At the r2SCAN on PBEsol geometries level, silver atoms randomly occupying molybdenum lattice sites in molybdenum in Im-3m (defect-to-lattice-site ratio 6.0:100) shows an approximate Mo share of the projected DOS at the Fermi level of 97 % and an approximate Ag share of the projected DOS at the Fermi level of 3 %.
According to r2SCAN on PBEsol geometries, tantalum atoms randomly occupying aluminum lattice sites in aluminum in Fm-3m (defect-to-lattice-site ratio 5.8:100) has an approximate Al share of the projected DOS at the Fermi level of 58 % and an approximate Ta share of the projected DOS at the Fermi level of 42 %.
According to r2SCAN on PBEsol geometries, rhodium atoms randomly occupying copper lattice sites in copper in Fm-3m (defect-to-lattice-site ratio 12.0:100) has an approximate Cu share of the projected DOS at the Fermi level of 60 % and an approximate Rh share of the projected DOS at the Fermi level of 40 %.